Computed values

According to AM05, the (10-11) face of trigonal SnGe2 in P-3m1, #164 (7.0 Å film, hydrogen-capped) has a work function φ of 4.10 eV.

According to DFT-PBEsol, the (110) face of cubic ZnIrHfCa in F-43m, #216 (9.4 Å film) has a work function φ of 3.19 eV.

At the DFT-PBEsol level, a slab cut parallel to the (111) plane of AlSc3 (about 10 Å thick, with Ni for the outermost Sc) shows a work function φ of 4.33 eV.

According to MS2, the (11-20) surface of GeSi4C in P3m1 (5.4 Å film) (remark: doubtful) has a work function φ of 5.03 eV.